Simulation summary

We ran PET-OMat-S (machine-learned potential) on zirconium scandium nitride (ZrSc2N3) (Immm, no. 71) and found that its bulk modulus is 209 GPa.